Computed values

r2SCAN+rVV10 predicts that La4BiSe3 (space group Pmmm) has a λ at the reflectance dip of 700 nm and a reflectivity at the dip wavelength of 17 %.

r²SCAN predicts that HfPd8Al2 (space group Immm) has a λ at the reflectance dip of 530 nm and a reflectivity at the dip wavelength of 51 %.

r²SCAN predicts that Ga₄Ir₃NiLa₂ (space group P4̄m2, No. 115) has a λ at the reflectance dip of 620 nm and a reflectivity at the dip wavelength of 51 %.

r²SCAN predicts that antiperovskite RhFe₃N has a λ at the reflectance dip of 400 nm and a reflectivity at the dip wavelength of 48 %.

r²SCAN gives Au₄ZrSc₃ (space group R3̄m, No. 166) a λ at the reflectance dip of 490 nm and a reflectivity at the dip wavelength of 27 %.

r²SCAN gives RhTi₃N (space group Pm3̄m, No. 221) a λ at the reflectance dip of 460 nm and a reflectivity at the dip wavelength of 46 %.

r²SCAN gives PtSrSi₃ (space group I4mm, No. 107) a λ at the reflectance dip of 510 nm and a reflectivity at the dip wavelength of 42 %.

r²SCAN gives Al₂NiYb (space group Cmcm, No. 63) a λ at the reflectance dip of 540 nm and a reflectivity at the dip wavelength of 50 %.

r²SCAN gives Zr6Ir5Pd (space group P2/m) a λ at the reflectance dip of 480 nm and a reflectivity at the dip wavelength of 39 %.

r2SCAN+rVV10 predicts that CaNi (space group R-3m) has a λ at the reflectance dip of 570 nm and a reflectivity at the dip wavelength of 42 %.

r²SCAN gives Y₃CaS₄ (space group Pmmm, No. 47) a λ at the reflectance dip of 400 nm and a reflectivity at the dip wavelength of 4 %.

r2SCAN+rVV10 predicts that Ba2Pd4GeBi3 (space group P-4m2) has a λ at the reflectance dip of 480 nm and a reflectivity at the dip wavelength of 25 %.

r²SCAN gives AuAsTeO₆ (space group P3̄1c, No. 163) a λ at the reflectance dip of 450 nm and a reflectivity at the dip wavelength of 11 %.

r²SCAN gives Zn₉Au₂Y (space group I4₁/amd, No. 141) a λ at the reflectance dip of 480 nm and a reflectivity at the dip wavelength of 62 %.

r²SCAN predicts that ScRuZn (space group I4mm) has a λ at the reflectance dip of 510 nm and a reflectivity at the dip wavelength of 41 %.

r²SCAN gives RhRuScSi (space group F4̄3m, No. 216) a λ at the reflectance dip of 480 nm and a reflectivity at the dip wavelength of 37 %.